ZrHfCN (Cm), (010) in-plane biaxial strain of +3%, no out-of-plane cell relaxation by LAK => density of states within about 0.2 eV of the Fermi level 0.242 states/eV per atom
Zr₅Al₂C₃ (R3̄m) by optB88-vdW => density of states within about 0.2 eV of the Fermi level 0.288 states/eV per atom
CaCr₂PAs (I4mm) by PW91 => density of states within about 0.2 eV of the Fermi level 0.893 states/eV per atom, spin polarisation near the Fermi level 30.26 %, largest spin moment on one atom 1.210 μB
Si₃C₂ (Cm) by PBEsol => density of states within about 0.2 eV of the Fermi level 0.153 states/eV per atom